r2SCAN+rVV10 gives a freestanding (001)-oriented monoclinic Hf0.5Zr0.5O2 (P21/c) thin film with a thickness of 6 cation layers (Hf and Zr in alternate planes, 2×1 cell, bare, doped with 1 Ge for Hf per 53 Å² cell, dopants in the middle layers) (remark: not checked against measurements) a ΔE_sol(Ge) (rutile GeO2 in, monoclinic HfO2 out) of 0.641 eV per Ge. r2SCAN on r2SCAN+rVV10 geometries gives a free-standing (010) slab of polar orthorhombic (Pca21) ZrO2 with 6 cation layers (c is the polar axis, 2×1 in-plane supercell, bare, 1 Ge on Zr sites per 54 Å² cell, in the film's middle layers) (remark: not checked against measurements) a ΔE_sol(Ge) (rutile GeO2 in, monoclinic ZrO2 out) of 0.229 eV per Ge and a magnitude of the change in the vacuum-level step ΔE_vac due to doping of 0.19 eV.